Calculated properties

## CSi3 (R3m)
WC results
density of states within about 0.2 eV of the Fermi energy: 0.221 states/eV per atom
average Fermi velocity: 7.990 10⁵ m/s